First-principles data

Q: What does r2SCAN+D3(BJ) give for TiSn$_3$S$_6$Te$_2$ (P3m1, trigonal) ([11$\bar{2}$0] axis strained uniaxially by -4.5%)?
A: The mean transverse strain is 1.185 %.

Task: estimate the WC result for fluorite-type CoSi$_2$ (Fm$\bar{3}$m, cubic) (biaxially strained by -1% in the (001) plane).
Answer: calculated band gap 0.00 eV

Q: What does DFT (PBEsol) give for TaV$_2$ (I4/mmm, tetragonal) (fixed ZrV$_2$ cell) (remark: doubtful)?
A: The resistivity at 300 K is 47.6 μΩ cm.

Task: estimate the PET-MAD-S 1.6 (machine-learned potential) result for Al$_3$InSe$_4$ (Pm$\bar{3}$m, cubic) ([110] axis strained uniaxially by +1.6%) (remark: without LO-TO splitting).
Answer: top optical phonon 193 cm⁻¹

Task: estimate the HSE06 hybrid DFT result for InAl5P4As2 (P3m1).
Answer: calculated band gap 1.20 eV

Task: estimate the r2SCAN meta-GGA result for CaAgGaTe$_3$ (Cm, monoclinic).
Answer: mean distance from the Ca site to its 4 nearest neighbours 3.061 Å

Task: estimate the HSE06 hybrid DFT result for CdZn$_2$SSe$_2$ (Cm, monoclinic) ([100] axis strained uniaxially by +3%).
Answer: calculated smallest direct gap 1.994 eV

Q: What does DFT (PBEsol) give for CdBe$_2$S$_2$Se (Imm2, orthorhombic) (remark: doubtful)?
A: The hole mass (harmonic mean over directions) is 0.741 m_e.